Calculated properties

crystal, case, functional, remark, +2/+1 ionization level above the VBM of bixbyite In₂O₃ [eV]
O vacancy near the amorphous-Al₂O₃/bixbyite-In₂O₃(001) interface, "0.0 Å from interface 2 in a-Al₂O₃, coordinated by 2 Al and 2 In", DFT (r2SCAN), one site in one model; one charge is only metastable; a nearby site is lower; a lower state of another sort isn't counted; includes a wider rearrangement of the stack; not converged with the cell's size; a lower structure may be missing; the same calculation in HSE06 missed its lab check, 2.24